[PBEsol] Sr2NiPdB2N2 (space group P-4m2): shear modulus = 60 GPa, Young's modulus = 155 GPa
[r2SCAN] Fe3CoSi4 (space group R3): bulk modulus = 223 GPa
[optB86b-vdW] LiMgN (space group Pnma): magnetic moment = 0.00 μB per atom
[HSE06] Te4S2O13 (space group Pm): calculated band gap = 4.34 eV
[r2SCAN] CsBa6Zr7O21 (space group R-3): formation energy = -3.46 eV per atom
[HSE06] HfGa3Se3S2 (space group P3m1): calculated band gap = 1.14 eV
[r2SCAN] Al13Ga8Mg2Sr8Li8SiN31 (space group P1): volume = 11.9 Å³ per atom
[HSE06] Lu7AgGe4O20 (space group P1): calculated band gap = 1.86 eV
[r2SCAN] AlGa2InO6 (space group C2/c): calculated band gap = 2.75 eV
[r2SCAN+rVV10] Tl2InGaTe4 (space group I-42m): volume = 31.9 Å³ per atom
[r2SCAN] N-Nb2O5: electronic permittivity by r2SCAN = 4.89
[r2SCAN+rVV10] PtPdSb2Se2 (001) surface (space group Pca21): surface energy = 0.62 J/m²
[r2SCAN] Al3Be2As3Te2 (11-20) surface (space group R3m) (remark: on (11−20), with the saddle 0.73 eV below the gas): barrier to splitting gaseous NH3 in r2SCAN = 0.00 eV
[r2SCAN+U] Sr4HfV3O12 (space group Im-3m): bulk modulus = 187 GPa
[HSE06] AlScSe3 (space group C2/m): calculated band gap = 1.94 eV
[PBEsol] V5S8 (110) surface (space group C2/m): surface energy = 0.48 J/m²
[r2SCAN] RuCoCaSi2 (space group I-4m2): volume = 15.9 Å³ per atom
[r2SCAN] OsAs2Se (space group P1): energy of the cheapest swap of two unlike atoms = 5.38 eV
[r2SCAN] MoW2ZrScC5 (space group Pm), dilute-limit Cu incorporation: heat of solution of Cu = 3.21 eV, heat of solution of Cu at saturation = 3.21 eV, change of volume by one atom of Cu = 9.4 Å³, excess of the heat at saturation over that from the element = 0.00 eV
[r2SCAN] Al5GaO9 (space group C2/m): density = 4.05 g/cm³, energy above competing phases = 16 meV/atom, cohesive energy = 6.18 eV/atom
[r2SCAN] ZnSr2O2Cl2 (space group I4/mmm): magnetic moment = 0.00 μB per atom
[r2SCAN] V3LiO8 (100) surface (space group P21/m): semilocal ionisation energy = 7.30 eV, semilocal electron affinity = 5.41 eV
[PET-OMATPES, in a cluster expansion on structures that the potential relaxed and DFT didn't] Mn13V2O30 (space group R-3), pair: Mn V (remark: not scaled to DFT): ordering energy by a learned potential's cluster expansion, scaled to DFT = 56 meV per atom
[r2SCAN] NbTa3N4 (11-20) surface (space group P-62m): surface energy = 2.89 J/m²
[HSE06] Al2SrC2 (space group Amm2): calculated band gap = 2.00 eV
[r2SCAN] Re3B4 (10-10) surface (space group P63/mmc): surface energy = 2.54 J/m²
[r2SCAN] Sr6ZrO8 (space group Fm-3m): magnetic moment = 0.00 μB per atom
[r2SCAN+U] Ta2Ni2Mg2O9 (10-10) surface (space group P-3c1): surface energy = 1.31 J/m²
[HSE06] Bi12IrTa2ReO28 (space group P1): magnetic moment = 0.00 μB per atom
[RPBE] Hf3Si3As2Te (001) surface (space group P4/nmm): adsorption energy of H by RPBE = 0.50 eV, adsorption energy of OH by RPBE = 1.40 eV, adsorption energy of H less that of OH by RPBE = -0.90 eV
[r2SCAN] Ti4Hf15C16As4 (space group P-3m1), element: As: mean screening shift of As 3d5/2 = -0.25 eV
[r2SCAN+rVV10] Sr3TeS2 (311) surface (space group C2/m): surface energy = 0.48 J/m²